When one He atom in amorphous SiO2 of ordinary density, built by bond switching is calculated with transition-state theory on PBE0-D3(BJ) on r2SCAN+rVV10 geometries (remark: the same calculation in r2SCAN+rVV10 missed its lab check on average over such films; the glass is a bond-switching model; uncertain by an order of magnitude or more; this model of silica is too open, and so too permeable), the log10 of the permeability in mol/(m s Pa) (dilute gas, 25 °C, median over 5 cells) is -15.1, the log10 of the permeability in mol/(m s Pa) (dilute gas, 200 °C, median over 5 cells) is -14.3, the log10 of the permeability in mol/(m s Pa) (dilute gas, 400 °C, median over 5 cells) is -13.9 and the log10 of the permeability in mol/(m s Pa) (dilute gas, 900 °C, median over 5 cells) is -13.5.